First-principles data

the gas-phase reaction ZnMe2(NH3) → ZnMe2 + NH3
functional: a collision-limit estimate on ωB97M-V//PBE0-D3(BJ)
remark: not checked against measurements
log10 of an upper bound on the high-pressure rate constant in s⁻¹ (200 °C): 12.3
log10 of an upper bound on the high-pressure rate constant in s⁻¹ (300 °C): 12.8
log10 of an upper bound on the high-pressure rate constant in s⁻¹ (400 °C): 13.1

gas-phase reaction BiH2(vinyl) → BiH2 + vinyl
functional: a collision-limit estimate on CCSD(T)//PBE0-D3(BJ)
remark: not checked against measurements
log10 of an upper bound on the high-pressure rate constant in s⁻¹ (200 °C): -7.6
log10 of an upper bound on the high-pressure rate constant in s⁻¹ (300 °C): -3.1
log10 of an upper bound on the high-pressure rate constant in s⁻¹ (400 °C): 0.1